| Formula | Symmetry | Case | Method | V/N [Å^3/atom] |
|---|---|---|---|---|
| In3NAs2 | P3m1 | - | DFT-PBEsol | 23.6 |
| Br1 H3 S1 | R3m, rhombohedral | uniaxial [1-100] strain of +3% | HSE06+D3 | 15.8 |